Crystal; Symmetry; Functional; Remark; E_f [eV per atom]
CuPbF6; P-31c; SevenNet-0 (machine-learned potential); -; -1.7
triclinic Mg3ZnSn2Si2O12; P1, no. 1; AM05; doubtful: it includes the strain energy of another functional's geometry; -2.2